r2SCAN predicts that GaRhRuY2 in Imm2, No. 44 has a volume-normalised absorption cross-section of a small spherical particle in water over 400–700 nm of 14 μm²/μm³ and a volume-normalised absorption cross-section of a small spherical particle in water over 700–1350 nm of 5.6 μm²/μm³.
r2SCAN predicts that L21 Pd2SnTb has a volume-normalised absorption cross-section of a small spherical particle in water over 400–700 nm of 23 μm²/μm³ and a volume-normalised absorption cross-section of a small spherical particle in water over 700–1350 nm of 6.0 μm²/μm³.